Computed values

## La₄GaSiN (space group Cmcm)
r2SCAN results
interband ε2 (3 eV): 10
interband ε2 (5 eV): 6.2